First-principles data

| Formula | Space group | Theory | Long-wavelength index of refraction | High-frequency relative permittivity | 589 nm refractive index | Static electronic birefringence | Optical anisotropy Δn (589 nm) | Reciprocal dispersive power |
|---|---|---|---|---|---|---|---|---|
| Sr2Ge3O8 | P21/c | r2SCAN shifted to the HSE06 gap | 1.70 | 2.87 | 1.72 | 0.064 | 0.066 | 49 |